Relaxed structures from a DFT study of Si on C's site at the Si core of the basal 90° Shockley partial in SiC (P63mc)

They can include metastable forms and reference structures, such as a clean host or a free molecule. Learned potentials proposed many of the starting structures, and made any amorphous part.

The defect in the dipole's cell (C447Si449, charge -2), relaxed in r2SCAN:
896
Lattice="19.5304 -20.1947 -1.4829 17.7455 20.1947 1.5496 0 0 12.3107" pbc="T T T"
C 7.016 -2.982 -0.083
Si 5.34 -2.255 -0.098
C 19.121 -17.967 -0.008
Si 20.912 -17.344 -0.018
C 15.698 -15.421 0.012
C 20.992 -15.449 0.001
Si 17.467 -14.801 0.01
Si 22.781 -14.825 0.003
C 17.503 -12.906 0.023
C 22.817 -12.92 0.026
Si 15.737 -12.278 0.026
Si 21.043 -12.284 0.025
Si 26.39 -12.311 0.045
C 10.427 -10.42 0.029
C 15.735 -10.396 0.038
C 21.05 -10.39 0.04
C 26.399 -10.396 0.049
Si 13.96 -9.783 0.038
Si 19.27 -9.759 0.042
Si 24.619 -9.742 0.044
C 8.647 -7.956 0.006
Si 10.418 -7.362 0.038
C 31.828 -5.32 0.045
Si 6.938 -4.856 -0.031
Si 28.193 -4.555 0.049
C 33.787 -2.814 0.032
Si 32.029 -2.141 0.041
C 13.937 -7.902 0.052
C 19.243 -7.864 0.055
C 24.614 -7.826 0.051
C 29.983 -7.841 0.063
Si 15.691 -7.261 0.058
Si 21.015 -7.228 0.056
Si 26.401 -7.163 0.051
C 10.41 -5.511 0.06
C 15.636 -5.377 0.077
C 20.953 -5.34 0.068
C 26.383 -5.24 0.055
Si 12.135 -4.822 0.08
Si 17.383 -4.727 0.076
Si 22.722 -4.687 0.069
C 12.079 -2.936 0.125
C 17.261 -2.835 0.093
C 22.572 -2.799 0.093
C 28.195 -2.588 0.097
Si 15.47 -2.219 0.109
Si 20.762 -2.183 0.089
Si 26.196 -2.046 0.072
C 15.238 -0.334 0.135
C 20.533 -0.301 0.093
C 25.778 -0.217 0.111
Si 18.744 0.324 0.099
Si 24.013 0.363 0.087
Si 10.319 -2.41 0.152
Si 13.418 0.278 0.187
C 9.894 -0.576 0.449
C 8.31 -0.56 1.102
Si 7.892 -2.394 1.443
C 2.947 -0.318 1.427
Si 4.768 0.293 1.374
C 4.946 2.184 1.438
Si 6.782 2.769 1.441
Si 18.255 -17.331 1.533
C 23.663 -15.47 1.537
C 18.337 -15.438 1.546
Si 20.115 -14.81 1.544
Si 7.767 -7.356 1.539
C 7.78 -5.498 1.522
C 4.449 -2.877 1.453
Si 2.727 -2.214 1.461
C 34.92 -0.289 1.545
C 29.685 -0.181 1.512
Si 36.707 0.335 1.534
Si 31.444 0.384 1.537
C 6.823 4.677 1.496
Si 10.433 10.435 1.548
C 15.805 12.309 1.535
C 21.102 12.281 1.535
Si 17.589 12.932 1.532
Si 22.874 12.883 1.536
Si 12.248 12.976 1.537
C 17.655 14.823 1.515
C 22.913 14.761 1.514
Si 14.115 15.487 1.521
Si 19.443 15.451 1.508
C 19.572 17.348 1.481
Si 17.829 17.997 1.49
Si 14.834 -14.779 1.553
C 14.859 -12.893 1.563
C 20.154 -12.911 1.561
C 25.49 -12.943 1.577
Si 13.09 -12.277 1.565
Si 18.384 -12.282 1.564
Si 23.714 -12.29 1.568
C 13.087 -10.407 1.574
C 18.387 -10.393 1.578
C 23.725 -10.385 1.58
Si 11.311 -9.813 1.57
Si 16.611 -9.766 1.58
Si 21.941 -9.75 1.58
Si 27.292 -9.738 1.589
C 11.299 -7.949 1.578
C 16.582 -7.876 1.594
C 21.924 -7.848 1.592
C 27.298 -7.811 1.591
Si 13.05 -7.302 1.592
Si 18.346 -7.242 1.596
Si 23.705 -7.2 1.592
Si 29.086 -7.162 1.592
C 13.013 -5.427 1.615
C 18.283 -5.356 1.611
C 23.658 -5.305 1.601
C 29.104 -5.234 1.587
Si 9.542 -4.921 1.601
Si 14.745 -4.754 1.62
Si 20.042 -4.711 1.61
Si 30.937 -4.651 1.581
Si 25.443 -4.628 1.6
C 14.641 -2.861 1.647
C 19.906 -2.821 1.625
C 31.03 -2.755 1.57
C 25.335 -2.74 1.613
Si 18.107 -2.2 1.632
Si 34.703 -2.182 1.561
Si 23.469 -2.145 1.616
Si 29.222 -2.023 1.59
C 17.893 -0.316 1.641
C 23.175 -0.275 1.628
Si 21.393 0.338 1.625
C 10.506 2.085 1.645
C 15.925 2.203 1.634
C 21.234 2.232 1.61
C 31.603 2.28 1.552
C 26.428 2.385 1.597
Si 12.299 2.77 1.64
Si 17.69 2.838 1.619
Si 22.983 2.87 1.603
Si 33.368 2.882 1.551
Si 28.164 3.015 1.564
C 12.234 4.673 1.598
C 17.607 4.728 1.595
C 22.914 4.76 1.588
C 28.178 4.873 1.569
Si 8.628 5.29 1.559
Si 14.018 5.332 1.594
Si 19.375 5.365 1.589
Si 24.665 5.418 1.582
Si 29.947 5.445 1.567
C 8.637 7.22 1.554
C 13.991 7.239 1.573
C 19.336 7.259 1.573
C 24.64 7.295 1.574
C 29.954 7.32 1.575
Si 12.205 7.865 1.566
Si 17.558 7.88 1.571
Si 22.869 7.888 1.572
Si 28.177 7.912 1.574
C 12.21 9.775 1.551
C 17.551 9.771 1.555
C 22.856 9.764 1.559
Si 15.778 10.408 1.551
Si 21.09 10.394 1.553
Si 26.396 10.373 1.566
C 9.558 -3.09 1.663
Si 12.861 -2.262 1.672
Si 16.09 0.309 1.663
Si 26.651 0.515 1.664
C 12.568 -0.378 1.754
Si 10.701 0.184 1.887
Si 7.495 0.206 2.751
C 5.627 -0.36 2.883
Si 6.938 -4.856 3.047
C 7.016 -2.982 2.995
Si 5.34 -2.255 2.98
C 0.289 -0.302 3.001
Si 2.089 0.322 2.977
Si 28.814 0.539 3.021
C 7.688 2.105 2.97
C 2.255 2.215 2.998
Si 4.063 2.828 2.986
Si 5.934 5.336 3.036
Si 22.076 15.42 3.045
C 16.926 17.362 3.037
C 19.121 -17.967 3.068
Si 20.912 -17.343 3.059
C 15.697 -15.421 3.089
C 20.992 -15.449 3.078
Si 17.466 -14.801 3.087
Si 22.781 -14.824 3.08
C 17.502 -12.906 3.101
C 22.818 -12.918 3.102
Si 15.736 -12.278 3.104
Si 21.043 -12.283 3.102
Si 26.39 -12.308 3.122
C 10.427 -10.42 3.107
C 15.735 -10.396 3.116
C 21.052 -10.389 3.116
C 26.4 -10.392 3.125
Si 13.96 -9.783 3.116
Si 19.27 -9.758 3.118
Si 24.62 -9.739 3.121
C 8.646 -7.956 3.083
C 13.936 -7.903 3.13
C 19.245 -7.862 3.132
C 24.615 -7.824 3.13
C 29.978 -7.825 3.13
Si 10.418 -7.362 3.116
Si 15.69 -7.261 3.135
Si 21.018 -7.226 3.133
Si 26.402 -7.162 3.131
C 10.41 -5.512 3.138
C 20.958 -5.337 3.144
C 31.827 -5.318 3.119
C 26.385 -5.246 3.137
Si 22.731 -4.684 3.144
Si 28.189 -4.554 3.123
C 33.768 -2.812 3.098
C 28.18 -2.588 3.111
Si 31.994 -2.141 3.098
C 32.285 -0.26 3.076
Si 34.063 0.35 3.081
C 34.223 2.243 3.088
C 23.854 2.258 3.143
C 29.013 2.407 3.093
Si 9.544 2.693 3.137
Si 20.348 2.85 3.147
Si 25.571 2.949 3.136
Si 30.767 2.937 3.093
C 9.528 4.627 3.116
C 14.93 4.711 3.138
C 20.268 4.739 3.13
C 25.543 4.824 3.123
C 30.818 4.819 3.103
Si 11.319 5.299 3.128
Si 16.706 5.354 3.131
Si 22.029 5.377 3.125
Si 27.298 5.46 3.109
C 11.31 7.221 3.107
C 16.669 7.253 3.112
C 21.993 7.266 3.112
C 27.292 7.326 3.112
Si 9.53 7.868 3.093
Si 14.885 7.874 3.109
Si 20.22 7.881 3.109
Si 25.518 7.904 3.112
C 9.537 9.787 3.084
C 14.884 9.772 3.093
C 20.208 9.766 3.095
C 25.509 9.769 3.105
Si 13.108 10.418 3.088
Si 18.44 10.403 3.091
Si 23.738 10.381 3.096
C 13.135 12.326 3.076
C 18.462 12.298 3.073
C 23.74 12.256 3.08
Si 14.926 12.945 3.073
Si 20.238 12.916 3.071
C 14.991 14.838 3.06
C 20.297 14.805 3.051
Si 16.791 15.466 3.053
C 15.635 -5.377 3.155
Si 12.135 -4.822 3.158
Si 17.382 -4.728 3.153
C 12.079 -2.936 3.202
C 17.257 -2.836 3.169
C 22.6 -2.796 3.153
Si 10.318 -2.41 3.23
Si 15.468 -2.219 3.187
Si 20.776 -2.183 3.158
Si 26.207 -2.049 3.151
C 15.237 -0.334 3.212
C 20.543 -0.302 3.164
C 25.791 -0.218 3.196
Si 18.749 0.323 3.173
Si 24.023 0.361 3.169
C 13.236 2.171 3.19
C 18.591 2.217 3.158
Si 15.011 2.819 3.169
Si 13.417 0.278 3.265
C 9.894 -0.576 3.527
C 8.31 -0.56 4.18
C 4.449 -2.877 4.532
Si 7.892 -2.394 4.521
Si 2.727 -2.214 4.54
C 2.947 -0.318 4.506
Si 4.768 0.293 4.452
C 4.946 2.184 4.515
Si 6.782 2.769 4.519
Si 18.257 -17.33 4.61
C 23.663 -15.47 4.614
C 18.338 -15.437 4.623
Si 14.835 -14.778 4.63
Si 20.116 -14.81 4.621
C 14.859 -12.892 4.641
C 20.155 -12.911 4.638
Si 13.09 -12.278 4.643
Si 18.384 -12.282 4.641
Si 23.714 -12.29 4.645
Si 11.311 -9.813 4.648
Si 7.767 -7.356 4.616
C 7.78 -5.498 4.6
C 31.028 -2.755 4.638
Si 34.702 -2.182 4.627
Si 29.22 -2.023 4.606
C 34.918 -0.289 4.616
C 29.675 -0.18 4.569
Si 36.707 0.335 4.609
Si 31.439 0.384 4.606
C 31.602 2.28 4.628
Si 33.367 2.882 4.628
Si 28.163 3.015 4.635
C 6.823 4.677 4.573
C 28.177 4.873 4.642
Si 8.628 5.289 4.637
Si 29.947 5.445 4.643
C 8.636 7.219 4.631
Si 12.204 7.867 4.644
Si 17.558 7.879 4.648
Si 22.869 7.888 4.649
C 12.208 9.777 4.628
C 17.552 9.77 4.632
C 22.856 9.764 4.637
Si 10.431 10.443 4.621
Si 15.779 10.407 4.629
Si 21.09 10.394 4.631
Si 26.396 10.373 4.644
C 15.807 12.307 4.613
C 21.102 12.281 4.613
Si 17.59 12.931 4.61
Si 22.874 12.883 4.614
Si 12.248 12.979 4.612
C 17.657 14.822 4.593
C 22.913 14.761 4.592
Si 14.113 15.488 4.596
Si 19.445 15.451 4.586
C 19.576 17.347 4.558
Si 17.835 17.996 4.567
C 25.49 -12.943 4.653
C 13.087 -10.408 4.652
C 18.387 -10.393 4.654
C 23.725 -10.385 4.657
Si 16.611 -9.766 4.657
Si 21.941 -9.75 4.657
Si 27.292 -9.738 4.667
C 11.299 -7.949 4.656
C 16.582 -7.876 4.671
C 21.924 -7.848 4.669
C 27.298 -7.811 4.67
Si 13.05 -7.302 4.67
Si 18.346 -7.242 4.673
Si 23.705 -7.2 4.671
Si 29.086 -7.162 4.666
C 13.013 -5.427 4.693
C 18.283 -5.356 4.687
C 23.658 -5.306 4.68
C 29.103 -5.234 4.66
Si 9.542 -4.921 4.678
Si 14.745 -4.754 4.698
Si 20.042 -4.711 4.685
Si 30.937 -4.65 4.654
Si 25.443 -4.628 4.68
C 9.558 -3.09 4.741
C 14.641 -2.861 4.725
C 19.906 -2.821 4.692
C 25.334 -2.74 4.689
Si 18.107 -2.2 4.704
Si 23.468 -2.145 4.691
C 17.892 -0.316 4.714
C 23.173 -0.275 4.704
Si 16.09 0.309 4.739
Si 21.392 0.338 4.7
C 10.506 2.085 4.722
C 15.925 2.203 4.711
C 21.233 2.232 4.687
C 26.426 2.385 4.676
Si 12.299 2.77 4.717
Si 17.69 2.838 4.694
Si 22.982 2.871 4.681
C 12.234 4.673 4.675
C 17.607 4.728 4.672
C 22.914 4.76 4.665
Si 14.018 5.333 4.672
Si 19.375 5.364 4.666
Si 24.665 5.418 4.661
C 13.991 7.24 4.651
C 19.336 7.258 4.65
C 24.64 7.296 4.652
C 29.954 7.32 4.652
Si 28.177 7.912 4.652
Si 12.861 -2.262 4.75
C 12.568 -0.378 4.832
Si 26.641 0.516 4.763
Si 10.701 0.184 4.965
Si 7.495 0.206 5.828
C 5.628 -0.36 5.961
C 7.688 2.105 6.048
C 19.12 -17.967 6.146
Si 20.911 -17.344 6.137
Si 6.938 -4.856 6.125
C 7.017 -2.982 6.073
C 28.194 -2.586 6.126
Si 5.34 -2.255 6.058
C 32.293 -0.256 6.144
Si 2.087 0.322 6.055
Si 28.816 0.558 6.079
C 2.254 2.215 6.075
Si 4.063 2.828 6.063
Si 5.933 5.336 6.113
Si 14.926 12.945 6.149
Si 20.238 12.916 6.149
C 14.991 14.838 6.135
C 20.297 14.805 6.129
Si 22.076 15.42 6.123
Si 16.791 15.466 6.129
C 16.926 17.362 6.108
C 15.701 -15.416 6.166
C 20.992 -15.449 6.156
Si 17.469 -14.798 6.165
Si 22.781 -14.825 6.157
C 17.504 -12.904 6.178
C 22.817 -12.92 6.178
Si 15.736 -12.278 6.182
Si 21.043 -12.284 6.179
Si 26.39 -12.311 6.199
C 10.427 -10.421 6.184
C 15.735 -10.397 6.194
C 21.05 -10.39 6.192
C 26.399 -10.396 6.201
Si 13.96 -9.783 6.194
Si 19.27 -9.759 6.196
Si 24.619 -9.741 6.199
C 8.647 -7.956 6.161
C 13.937 -7.903 6.207
C 19.243 -7.864 6.209
C 24.614 -7.826 6.208
C 29.983 -7.842 6.198
Si 10.418 -7.363 6.194
Si 15.691 -7.261 6.213
Si 21.015 -7.228 6.21
Si 26.401 -7.163 6.212
C 10.41 -5.512 6.216
C 15.636 -5.377 6.232
C 20.953 -5.34 6.221
C 31.827 -5.32 6.192
C 26.383 -5.24 6.219
Si 12.135 -4.822 6.236
Si 17.383 -4.727 6.23
Si 22.722 -4.687 6.219
Si 28.193 -4.555 6.197
C 17.261 -2.835 6.246
C 22.572 -2.799 6.215
C 33.785 -2.814 6.164
Si 20.762 -2.183 6.227
Si 32.026 -2.141 6.156
Si 26.194 -2.047 6.23
C 20.532 -0.301 6.235
Si 18.744 0.324 6.247
Si 24.008 0.364 6.249
Si 34.067 0.352 6.153
C 18.587 2.217 6.234
C 34.226 2.245 6.164
C 23.85 2.262 6.224
C 29.01 2.417 6.162
Si 9.544 2.693 6.214
Si 15.011 2.819 6.247
Si 20.344 2.852 6.223
Si 25.57 2.948 6.217
Si 30.768 2.942 6.168
C 9.528 4.627 6.193
C 14.93 4.711 6.215
C 20.266 4.74 6.206
C 25.542 4.823 6.201
C 30.818 4.821 6.179
Si 11.319 5.298 6.205
Si 16.706 5.354 6.208
Si 22.027 5.38 6.2
Si 27.3 5.452 6.189
C 11.31 7.221 6.185
C 16.669 7.252 6.19
C 21.992 7.268 6.188
C 27.293 7.321 6.191
Si 9.53 7.868 6.169
Si 14.885 7.873 6.187
Si 20.219 7.882 6.186
Si 25.519 7.902 6.19
C 9.536 9.787 6.158
C 14.884 9.771 6.17
C 20.207 9.767 6.172
C 25.51 9.768 6.183
Si 13.108 10.418 6.165
Si 18.44 10.403 6.169
Si 23.739 10.38 6.174
C 13.135 12.326 6.151
C 18.462 12.298 6.152
C 23.74 12.256 6.157
C 12.079 -2.936 6.28
Si 10.319 -2.41 6.308
Si 15.47 -2.219 6.264
C 15.238 -0.334 6.289
C 25.771 -0.218 6.278
Si 13.418 0.278 6.342
C 13.237 2.171 6.267
C 9.894 -0.576 6.605
C 8.31 -0.56 7.258
Si 29.362 -1.943 7.528
Si 4.767 0.293 7.529
C 4.448 -2.877 7.609
Si 7.892 -2.394 7.598
Si 2.725 -2.214 7.617
C 2.946 -0.318 7.583
C 29.71 -0.113 7.612
C 4.946 2.184 7.593
Si 6.781 2.769 7.597
C 19.572 17.348 7.636
Si 17.829 17.997 7.644
C 18.03 19.893 7.628
Si 18.257 -17.33 7.688
C 23.663 -15.47 7.692
C 18.339 -15.437 7.701
Si 14.834 -14.78 7.708
Si 20.116 -14.81 7.699
C 14.859 -12.894 7.719
C 20.155 -12.911 7.715
C 25.49 -12.945 7.731
Si 13.089 -12.279 7.72
Si 18.385 -12.281 7.719
Si 23.713 -12.294 7.721
C 13.087 -10.409 7.73
C 18.388 -10.393 7.732
C 23.722 -10.392 7.732
Si 11.311 -9.814 7.726
Si 16.611 -9.766 7.735
Si 21.939 -9.753 7.735
Si 27.29 -9.747 7.743
C 11.299 -7.949 7.733
C 16.582 -7.876 7.749
C 21.918 -7.853 7.746
C 27.295 -7.826 7.746
Si 7.767 -7.356 7.694
Si 13.05 -7.302 7.748
Si 23.697 -7.209 7.748
Si 29.091 -7.19 7.731
C 7.781 -5.499 7.678
C 29.113 -5.284 7.716
Si 30.936 -4.654 7.728
C 31.084 -2.756 7.687
C 25.248 -2.745 7.738
Si 34.694 -2.181 7.708
Si 23.417 -2.146 7.75
C 34.912 -0.287 7.695
Si 36.703 0.335 7.688
Si 31.461 0.413 7.674
C 31.613 2.296 7.703
Si 33.374 2.89 7.705
Si 28.165 2.995 7.721
C 6.823 4.677 7.65
C 17.607 4.728 7.75
C 22.91 4.767 7.74
C 28.178 4.86 7.724
Si 8.628 5.29 7.714
Si 14.018 5.332 7.749
Si 19.375 5.365 7.743
Si 24.664 5.419 7.738
Si 29.946 5.44 7.722
C 8.637 7.22 7.708
C 13.992 7.239 7.728
C 19.336 7.259 7.728
C 24.64 7.296 7.73
C 29.954 7.316 7.73
Si 12.205 7.865 7.722
Si 17.558 7.88 7.726
Si 22.869 7.888 7.726
Si 28.178 7.911 7.73
C 12.21 9.774 7.705
C 17.551 9.771 7.71
C 22.856 9.764 7.714
Si 10.433 10.435 7.693
Si 15.778 10.408 7.706
Si 21.09 10.394 7.709
Si 26.397 10.372 7.722
C 15.805 12.309 7.691
C 21.102 12.281 7.691
Si 17.589 12.932 7.688
Si 22.874 12.883 7.692
Si 12.248 12.976 7.686
C 17.655 14.824 7.671
C 22.913 14.761 7.67
Si 14.114 15.487 7.67
Si 19.443 15.451 7.664
Si 18.345 -7.243 7.751
C 13.014 -5.427 7.77
C 18.283 -5.356 7.766
C 23.644 -5.315 7.757
Si 9.542 -4.921 7.756
Si 14.746 -4.754 7.775
Si 20.041 -4.711 7.763
Si 25.423 -4.638 7.76
C 9.558 -3.09 7.819
C 14.642 -2.86 7.802
C 19.909 -2.82 7.773
Si 12.862 -2.262 7.828
Si 18.108 -2.2 7.784
C 17.893 -0.315 7.793
C 23.143 -0.272 7.777
Si 16.09 0.309 7.817
Si 21.373 0.341 7.773
Si 26.619 0.501 7.842
C 10.507 2.085 7.8
C 15.925 2.203 7.789
C 21.225 2.235 7.763
C 26.425 2.378 7.755
Si 12.299 2.77 7.795
Si 17.69 2.838 7.772
Si 22.97 2.882 7.754
C 12.234 4.673 7.753
C 12.568 -0.378 7.909
Si 10.701 0.184 8.043
Si 7.495 0.206 8.906
C 5.627 -0.36 9.039
Si 5.34 -2.255 9.135
Si 2.087 0.322 9.132
C 7.688 2.105 9.125
Si 4.062 2.828 9.141
C 19.12 -17.967 9.224
Si 20.911 -17.344 9.215
C 15.702 -15.415 9.245
C 20.992 -15.449 9.234
Si 17.469 -14.798 9.243
Si 22.781 -14.825 9.236
C 8.647 -7.956 9.239
Si 6.937 -4.856 9.202
C 7.016 -2.982 9.151
C 32.277 -0.246 9.23
Si 34.061 0.353 9.235
Si 28.814 0.488 9.197
C 2.253 2.215 9.153
C 34.226 2.247 9.243
C 29.012 2.377 9.25
Si 30.766 2.93 9.249
Si 5.933 5.335 9.191
Si 9.531 7.867 9.248
C 9.538 9.786 9.236
C 14.884 9.772 9.248
Si 13.106 10.418 9.243
Si 18.44 10.403 9.246
C 13.132 12.329 9.23
C 18.461 12.299 9.229
C 23.74 12.255 9.235
Si 14.924 12.947 9.228
Si 20.237 12.916 9.226
C 14.987 14.842 9.214
C 20.296 14.806 9.207
Si 22.076 15.42 9.201
Si 16.788 15.467 9.207
C 16.92 17.363 9.189
C 17.504 -12.904 9.256
C 22.818 -12.92 9.257
Si 15.737 -12.278 9.259
Si 21.043 -12.285 9.258
Si 26.39 -12.312 9.277
C 10.428 -10.421 9.262
C 15.735 -10.397 9.271
C 21.05 -10.391 9.271
C 26.397 -10.398 9.281
Si 13.96 -9.783 9.271
Si 19.269 -9.759 9.274
Si 24.611 -9.754 9.277
C 13.937 -7.903 9.285
C 19.242 -7.864 9.287
C 24.596 -7.85 9.285
C 29.978 -7.835 9.286
Si 10.418 -7.363 9.271
Si 15.691 -7.261 9.291
Si 21.014 -7.229 9.288
Si 26.376 -7.202 9.287
C 10.41 -5.512 9.293
C 15.636 -5.376 9.31
C 20.951 -5.34 9.3
C 26.339 -5.312 9.292
C 31.823 -5.312 9.274
Si 12.136 -4.822 9.313
Si 17.383 -4.727 9.309
Si 22.72 -4.688 9.299
Si 28.171 -4.748 9.279
C 17.261 -2.835 9.325
C 22.58 -2.797 9.309
C 33.767 -2.807 9.253
Si 28.105 -2.487 9.263
Si 15.471 -2.219 9.342
Si 20.764 -2.181 9.313
Si 31.998 -2.129 9.253
Si 25.922 -1.967 9.311
C 20.532 -0.299 9.32
C 25.681 -0.146 9.35
Si 18.743 0.324 9.328
Si 23.949 0.404 9.323
C 13.237 2.171 9.345
C 18.587 2.218 9.313
C 23.827 2.287 9.298
Si 9.544 2.693 9.292
Si 15.011 2.819 9.325
Si 20.343 2.852 9.303
Si 25.564 2.946 9.292
C 9.528 4.627 9.271
C 14.93 4.711 9.293
C 20.266 4.741 9.285
C 25.54 4.822 9.278
C 30.816 4.814 9.258
Si 11.32 5.298 9.283
Si 16.706 5.354 9.286
Si 22.027 5.38 9.28
Si 27.299 5.451 9.265
C 11.311 7.22 9.262
C 16.669 7.253 9.268
C 21.992 7.268 9.267
C 27.293 7.32 9.267
Si 14.885 7.874 9.264
Si 20.219 7.882 9.265
Si 25.519 7.902 9.267
C 20.207 9.767 9.25
C 25.51 9.768 9.261
Si 23.739 10.38 9.252
C 12.08 -2.936 9.358
Si 10.319 -2.41 9.386
C 15.239 -0.334 9.367
Si 13.418 0.278 9.42
C 9.895 -0.576 9.682
C 8.31 -0.56 10.335
Si 4.767 0.293 10.607
C 4.448 -2.877 10.686
Si 7.892 -2.394 10.676
Si 2.725 -2.214 10.695
C 2.945 -0.318 10.66
C 4.946 2.184 10.67
Si 6.781 2.769 10.674
C 6.823 4.677 10.728
C 17.654 14.824 10.749
C 22.913 14.761 10.748
Si 19.443 15.451 10.741
C 19.571 17.348 10.714
Si 17.828 17.997 10.722
C 18.029 19.893 10.705
Si 18.257 -17.33 10.767
C 23.663 -15.47 10.77
C 18.339 -15.437 10.779
Si 14.836 -14.777 10.786
Si 20.116 -14.81 10.777
C 14.86 -12.891 10.797
C 20.155 -12.911 10.794
C 25.49 -12.945 10.81
Si 13.09 -12.278 10.798
Si 18.384 -12.282 10.797
Si 23.713 -12.294 10.802
C 13.087 -10.408 10.807
C 18.387 -10.393 10.811
C 23.722 -10.392 10.815
Si 11.311 -9.813 10.803
Si 16.611 -9.766 10.813
Si 21.939 -9.753 10.814
Si 27.291 -9.747 10.824
C 11.299 -7.949 10.811
C 16.582 -7.876 10.827
C 21.918 -7.853 10.826
C 27.295 -7.826 10.826
Si 7.767 -7.356 10.771
Si 13.05 -7.302 10.825
Si 18.345 -7.243 10.829
Si 23.697 -7.208 10.825
Si 29.091 -7.19 10.838
C 7.781 -5.498 10.755
C 13.014 -5.427 10.848
C 18.283 -5.356 10.844
C 23.645 -5.315 10.836
C 29.113 -5.284 10.842
Si 9.542 -4.921 10.834
Si 20.041 -4.711 10.843
Si 30.937 -4.655 10.818
Si 25.423 -4.638 10.832
C 31.087 -2.758 10.831
Si 34.695 -2.18 10.79
C 34.913 -0.287 10.774
C 29.724 -0.118 10.788
Si 36.704 0.335 10.765
Si 31.469 0.413 10.785
C 21.225 2.235 10.845
C 31.615 2.297 10.788
C 26.427 2.38 10.829
Si 22.971 2.882 10.84
Si 33.376 2.891 10.785
Si 28.166 2.998 10.792
C 12.234 4.672 10.831
C 17.607 4.728 10.828
C 22.91 4.768 10.824
C 28.179 4.862 10.799
Si 8.628 5.289 10.792
Si 14.018 5.332 10.827
Si 19.375 5.365 10.822
Si 24.664 5.419 10.816
Si 29.946 5.441 10.799
C 8.637 7.219 10.786
C 13.991 7.239 10.806
C 19.336 7.259 10.806
C 24.64 7.296 10.807
C 29.954 7.317 10.807
Si 12.205 7.865 10.799
Si 17.558 7.88 10.804
Si 22.869 7.888 10.805
Si 28.178 7.911 10.807
C 12.209 9.776 10.783
C 17.551 9.771 10.788
C 22.856 9.764 10.792
Si 10.432 10.437 10.776
Si 15.778 10.409 10.784
Si 21.09 10.394 10.786
Si 26.397 10.372 10.799
C 15.804 12.31 10.769
C 21.102 12.281 10.769
Si 17.588 12.932 10.765
Si 22.874 12.883 10.769
Si 12.244 12.98 10.767
Si 14.109 15.493 10.751
Si 14.746 -4.754 10.853
C 9.558 -3.09 10.896
C 14.642 -2.86 10.88
C 19.909 -2.82 10.855
C 25.248 -2.744 10.877
Si 12.862 -2.262 10.906
Si 18.108 -2.2 10.864
Si 23.418 -2.146 10.869
C 17.893 -0.315 10.873
C 23.144 -0.272 10.867
Si 16.09 0.309 10.896
Si 21.374 0.341 10.863
Si 26.633 0.503 10.884
C 10.506 2.085 10.878
C 15.925 2.203 10.867
Si 12.299 2.77 10.872
Si 17.69 2.838 10.851
Si 29.366 -1.945 10.98
C 12.568 -0.378 10.987
Si 10.701 0.185 11.12
Si 7.495 0.206 11.983
C 5.627 -0.36 12.116
Si 2.087 0.322 12.21
C 7.688 2.105 12.203
C 2.253 2.215 12.23
Si 4.063 2.828 12.219
C 32.3 -0.257 12.319
Si 34.071 0.352 12.319
Si 28.818 0.557 12.289
C 34.227 2.246 12.322
C 29.013 2.418 12.334
Si 30.769 2.942 12.328
C 9.528 4.627 12.349
C 30.819 4.822 12.337
Si 5.933 5.335 12.269
Si 27.3 5.453 12.34
C 11.311 7.22 12.34
C 16.669 7.253 12.345
C 21.992 7.269 12.346
C 27.293 7.322 12.344
Si 9.531 7.867 12.326
Si 14.884 7.874 12.342
Si 20.219 7.882 12.343
Si 25.519 7.902 12.344
C 9.538 9.786 12.316
C 14.883 9.772 12.326
C 20.207 9.767 12.328
C 25.51 9.768 12.338
Si 13.106 10.419 12.32
Si 18.44 10.403 12.324
Si 23.739 10.38 12.329
C 13.132 12.329 12.308
C 18.461 12.299 12.307
C 23.74 12.256 12.313
Si 14.924 12.947 12.305
Si 20.237 12.916 12.304
C 14.987 14.842 12.291
C 20.296 14.806 12.284
Si 22.076 15.42 12.278
Si 16.788 15.467 12.285
C 16.92 17.363 12.266
C 13.237 2.171 12.423
C 18.588 2.218 12.392
C 23.851 2.261 12.374
Si 9.544 2.693 12.37
Si 15.011 2.819 12.403
Si 20.344 2.852 12.383
Si 25.571 2.947 12.367
C 14.93 4.711 12.371
C 20.266 4.74 12.364
C 25.543 4.823 12.355
Si 11.32 5.298 12.361
Si 16.706 5.354 12.364
Si 22.027 5.381 12.361
C 18.03 19.893 13.783
